At the mBEEF level, chalcopyrite magnesium germanium arsenide shows a computed band gap of 1.29 eV.
According to PBEsol+DMFT, Al₄PtCoRh₂ (R3̄m) (-1% (0001) biaxial strain) has a computed band gap of 0.00 eV.